| crystal | space group | case | theory | remark | result | expt. |
|---|---|---|---|---|---|---|
| ordered In0.125Ga0.875P | I-4m2 | P-site Se (next to 4 Ga), 1 in 16 | TASK | - | theoretical maximum bandgap in the neighbourhood of the Fermi energy 1.820 eV; theoretical energy gap between occupied and unoccupied states 0.000 eV | - |
| Al2Ag2PtRhTi2 | P-4m2 | - | r2SCAN+SOC | - | theoretical band gap E_g 0.0 eV | - |
| titanium molybdenum gallium carbide TiMo3Ga2C2 | P3m1 | - | PBEsol | without LO-TO splitting | highest optical phonon frequency at Γ 689 cm-1 | - |
| hafnium vanadium aluminum carbide Hf3VAl2C2 | P3m1 | (11-20) facet, 4.7 Å film | PBEsol | - | E_surf 2.5 J/m2 | - |
| magnesium lanthanum iridium germanide MgLaIr2Ge2 | P-3m1 | (10-10) facet, 15.0 Å film | HSE06 | - | vacuum work function 4.6 eV | - |
| Cd2OS (110) | I-42d | 5.8 Å film | MS2 | - | electron affinity 4.4 eV | - |
| Co-Pt-Cu compound CoPt5Cu4 | P4/mmm | (110) facet, 7.7 Å film | r²SCAN | - | vacuum work function 5.2 eV | - |
| Co6Pd | I4/mmm | (100) surface, 6.3 Å film | N12 | - | density of states N(E) averaged over approximately E_F ± 0.2 eV 1.259 states/eV per atom; spin polarization near E_F -75.09 %; highest spin moment of any atom 1.806 μB | - |
| ordered Sn0.5Si1.5GeC | C2 | neutral Ge vacancy, 32-atom cell | PBEsol | - | theoretical energy gap between occupied and unoccupied states 0.069 eV | - |
| Fe-Pd-Ni compound FePdNi4 | C2/m | (110) facet, 9.6 Å film | HSE06 | doubtful: the cells may be in different spin or electronic states, so their differences needn't come from the stated change | density of states N(E) averaged over approximately E_F ± 0.2 eV 0.222 states/eV per atom; spin polarization near E_F -23.44 %; highest spin moment of any atom 3.493 μB | - |
| Ca2Pd9Sb4 | P-3m1 | neutral Pd vacancy (next to 3 Ca, 5 Pd and 3 Sb), 45-atom cell | r2SCAN+SOC | - | density of states N(E) averaged over approximately E_F ± 0.4 eV 0.467 states/eV per atom | - |
| Ge6S3Se2Te | Cm | neutral Te-on-Se antisite (site 2 of 2), 36-atom cell | SG4 | - | theoretical energy gap between occupied and unoccupied states 0.166 eV | - |
| Ag3Cu2 | R-3m | Zn substituting for Cu (next to 3 Ag and 9 Cu), 1 in 16 | PBEsol | - | density of states N(E) averaged over approximately E_F ± 0.4 eV 0.296 states/eV per atom | - |
| HgC4N2H4Br2 | C2/m | neutral H vacancy, 26-atom cell | vdW-DF-cx | - | total spin moment per cell 1 μB; highest spin moment of any atom 0.388 μB | - |
| Sc-Ru-Zn-Ga compound Sc4Ru2ZnGa | R-3m | (11-20) facet, 11.4 Å film | PBEsol | - | E_surf 1.6 J/m2 | - |
| tantalum molybdenum nitride Ta2MoN3 | P-62m | neutral Mo vacancy, 36-atom cell | PBEsol | - | density of states N(E) averaged over approximately E_F ± 0.4 eV 0.289 states/eV per atom | - |
| HfTiNi2Si2 | R3m | - | LDA | - | theoretical band gap E_g 0.7 eV | - |
| BiSeI | P21/m | 2D form, 2 layers | HSE12 | - | ionization energy 6.7 eV | BiSeI (Pnma): ionisation energy = 6.3 eV (approximate, BiOI contamination on sample surface) |
| Y-Pd-Cu-Ga compound Y2Pd4CuGa3 | C222 | - | r²SCAN | - | density of states N(E) averaged over approximately E_F ± 0.4 eV 0.490 states/eV per atom | - |
| Cs4KCuO2Se | P4/mmm | - | r2SCANh | - | theoretical maximum bandgap in the neighbourhood of the Fermi energy 1.854 eV; theoretical energy gap between occupied and unoccupied states 1.854 eV | - |
| TaZr2SiC4 (11-20) | P3m1 | 5.1 Å film | BEEF-vdW | doubtful: it includes the strain energy of another functional's geometry | E_surf 1.6 J/m2 | - |
| iridium boride IrB2 | Pmmn | (001) facet, 8.0 Å film | HSE12s | - | vacuum work function 4.3 eV | - |
| SnSi2Ge3 | P63mc | neutral Ge vacancy (next to 4 Si), 36-atom cell | r²SCAN | doubtful | total spin moment per cell 0.250 μB; highest spin moment of any atom 0.070 μB | - |
| ordered Sn0.5Ge0.5Se2 | - | 2D form | revTPSS | - | electron affinity 5.5 eV | - |